1. Mo(111) with one Mo atom 2.5 Å below the surface replaced by Al: BEEF-vdW on rescaled rev-vdW-DF2 geometries (remark: the same calculation in rev-vdW-DF2 missed its lab check on pure metals) Al_Mo defect formation energy with chemical potentials from solid Al and solid Mo -0.10 eV, E_seg (vs. equivalent site 5.2 Å deep, negative when this site is preferred) 0.03 eV
2. Ta in place of one Cu atom in the top plane of the Cu(100) surface: RPBE on rescaled rev-vdW-DF2 geometries (remark: the same calculation in rev-vdW-DF2 missed its lab check on pure metals) Ta_Cu defect formation energy with chemical potentials from solid Ta and solid Cu 2.11 eV, E_seg (vs. equivalent site 5.4 Å deep, negative when this site is preferred) 1.04 eV
3. NiSi(010) slab with one C atom substituted at the Ni site 1.6 Å below its Ni/Si-terminated surface, unit cell with b < a < c, C leaves the site during geometry optimization: rev-vdW-DF2 (remark: this method missed its lab check on pure metals) substitution energy with C referenced to gas-phase CH₄ minus 2 H₂ and Ni to ferromagnetic bulk Ni 3.27 eV, E_seg (vs. equivalent site 5.0 Å deep, negative when this site is preferred) -1.14 eV
4. Rh in place of one Ti atom 1.0 Å below the Si-terminated C54-TiSi2(111) surface, axes a < b < c: r2SCAN+rVV10 on rescaled rev-vdW-DF2 geometries (remark: the same calculation in rev-vdW-DF2 missed its lab check on pure metals; the clean surface is partly reconstructed) Rh_Ti defect formation energy with chemical potentials from solid Rh and solid Ti -0.19 eV, E_seg (vs. equivalent site 4.7 Å deep, negative when this site is preferred) -1.06 eV
5. Al(111) with one Al atom 2.4 Å below the surface replaced by O, O moves off-site on relaxation: RPBE on rescaled rev-vdW-DF2 geometries (remark: the same calculation in rev-vdW-DF2 missed its lab check on pure metals; metastable, as the impurity lies lower away from the site) formation energy of substitutional O on the Al site relative to H₂O(g) − H₂(g) and Al(s) -0.28 eV, E_seg (vs. equivalent site 4.7 Å deep, negative when this site is preferred) -0.14 eV
6. Ir(100) with one Ir atom 1.8 Å below the surface replaced by Ge: rev-vdW-DF2 (remark: this method missed its lab check on pure metals; the real surface reconstructs, unlike this one; metastable, as the impurity lies over 1 eV lower away from the site) Ge_Ir defect formation energy with chemical potentials from solid Ge and solid Ir 0.48 eV, E_seg (vs. equivalent site 3.8 Å deep, negative when this site is preferred) -0.12 eV
7. Cl substituting for one Si atom in the top layer of the Co/Si-terminated CoSi₂(110) surface, Cl moves off-site on relaxation: rev-vdW-DF2 (remark: this method missed its lab check on pure metals; metastable, as the impurity lies lower away from the site) reaction energy for substituting Cl for Si, consuming HCl(g) and yielding ½ H₂(g) and Si(s) 0.26 eV, E_seg (vs. equivalent site 3.8 Å deep, negative when this site is preferred) -2.76 eV
8. Ni in place of one Al atom 1.1 Å below the Al-terminated Al3Ta(110) surface: BEEF-vdW on rescaled rev-vdW-DF2 geometries (remark: the same calculation in rev-vdW-DF2 missed its lab check on pure metals) substitution energy E_sub (Ni from FM bulk Ni, Al to bulk Al) 0.45 eV, E_seg (vs. equivalent site 4.0 Å deep, negative when this site is preferred) -0.15 eV
9. one boron atom incorporated on the molybdenum sublattice of tetragonal MoSi₂ at 5.0 Å below the silicon-terminated (112) face, B moves off-site on relaxation: RPBE on rescaled rev-vdW-DF2 geometries (remark: the same calculation in rev-vdW-DF2 missed its lab check on pure metals; metastable, as the impurity lies lower away from the site) substitution energy of B for Mo (B referenced to gas-phase BH₃ minus 3/2 H₂, Mo to solid Mo) 4.22 eV
10. Pt(111) with one Pt atom 4.6 Å below the surface replaced by As: r2SCAN+rVV10 on rescaled rev-vdW-DF2 geometries (remark: the same calculation in rev-vdW-DF2 missed its lab check on pure metals) substitution energy of As for Pt (As referenced to gas-phase AsH₃ minus 3/2 H₂, Pt to solid Pt) -0.63 eV
11. Al in place of one Rh atom 0.5 Å below the Si-terminated MnP-type RhSi(011) surface, axes b < a < c: BEEF-vdW on rescaled rev-vdW-DF2 geometries (remark: the same calculation in rev-vdW-DF2 missed its lab check on pure metals) Al_Rh defect formation energy with chemical potentials from solid Al and solid Rh 1.52 eV, E_seg (vs. equivalent site 3.3 Å deep, negative when this site is preferred) 0.05 eV
12. Si-terminated ZrSi₂(021) with one Zr atom 1.1 Å below the surface replaced by Ta, axes c < a < b: RPBE on rescaled rev-vdW-DF2 geometries (remark: the same calculation in rev-vdW-DF2 missed its lab check on pure metals) Ta_Zr defect formation energy with chemical potentials from solid Ta and solid Zr 0.89 eV, E_seg (vs. equivalent site 4.6 Å deep, negative when this site is preferred) -0.12 eV
13. Mg substituting for one Si atom at a depth of 0.6 Å in Co/Si-terminated CoSi(100): BEEF-vdW on rescaled rev-vdW-DF2 geometries (remark: the same calculation in rev-vdW-DF2 missed its lab check on pure metals; the clean slab may be magnetic) Mg_Si defect formation energy with chemical potentials from solid Mg and solid Si 0.95 eV
14. substitutional Ta atom in the top layer of Rh(100): rev-vdW-DF2 (remark: this method missed its lab check on pure metals) Ta_Rh defect formation energy with chemical potentials from solid Ta and solid Rh -1.44 eV, E_seg (vs. equivalent site 3.7 Å deep, negative when this site is preferred) 0.43 eV
15. substitutional Sn (Ru site, 2.2 Å deep) in Ru/Si-terminated RuSi(110) (CsCl prototype): rev-vdW-DF2 (remark: this method missed its lab check on pure metals; metastable, as a structure with a displaced host atom lies over 1 eV lower) Sn-for-Ru substitution energy vs. α-Sn(s) and Ru(s) 3.72 eV, E_seg (vs. equivalent site 4.2 Å deep, negative when this site is preferred) -1.05 eV
16. Mo in place of one Ru atom 0.8 Å below the stepped Ru(10-15) surface: r2SCAN+rVV10 on rescaled rev-vdW-DF2 geometries (remark: the same calculation in rev-vdW-DF2 missed its lab check on pure metals) Mo_Ru defect formation energy with chemical potentials from solid Mo and solid Ru -0.39 eV, E_seg (vs. equivalent site 3.9 Å deep, negative when this site is preferred) -0.05 eV